Task: estimate the r2SCAN result for an isolated Zn solute atom in Nb3Se4 [P6_3/m] (remark: it replaces Nb; with a chemical potential of -0.83 eV for the replaced atom).
Answer: impurity solution energy relative to its pure element 0.82 eV

Q: What does r2SCAN give for a dilute Cu solute in Ti2AlC MAX phase [P63/mmc] (remark: it replaces Al; with a chemical potential of -0.83 eV for the replaced atom)?
A: The impurity solution energy relative to its pure element is 0.69 eV.

Q: What does r2SCAN give for a dilute oxygen-on-carbon substitution in Mo2Ga2C [P6_3/mmc] (remark: with a chemical potential of -0.13 eV for the replaced atom)?
A: The impurity solution energy relative to its pure element is -0.18 eV.

Q: What does r2SCAN give for a dilute oxygen-on-boron substitution in MoCoB [Pnma] (remark: with a chemical potential of -1.15 eV for the replaced atom)?
A: The impurity solution energy relative to its pure element is -0.11 eV.

Task: estimate the r2SCAN result for an isolated Co solute atom in MnP-type nickel monosilicide (remark: it replaces Ni; with a chemical potential of -0.85 eV for the replaced atom).
Answer: impurity solution energy relative to its pure element -0.83 eV

Task: estimate the r2SCAN result for an isolated Mo solute atom in xifengite (Fe5Si3) (remark: it replaces Fe; with a chemical potential of -0.16 eV for the replaced atom).
Answer: impurity solution energy relative to its pure element -0.14 eV

Task: estimate the r2SCAN result for an isolated Nb solute atom in Ca5Zn3 [I4/mcm] (remark: it replaces Ca; with a chemical potential of -0.02 eV for the replaced atom).
Answer: impurity solution energy relative to its pure element 1.72 eV

Q: What does r2SCAN give for an isolated As solute atom in CuAl2-type dichromium boride (remark: it replaces Cr; with a chemical potential of 0.0 eV for the replaced atom)?
A: The impurity solution energy relative to its pure element is 1.92 eV.